Computed values

[rev-vdW-DF2] Mo(PF3)6 on the (110) surface of molybdenum precovered with 8.0 CO species per nm², slab cell with a surface area of 1.75 nm²: largest Mo-P bond length inside the adsorbate = 2.37 Å, d_F–P of the adsorbed species = 1.58 Å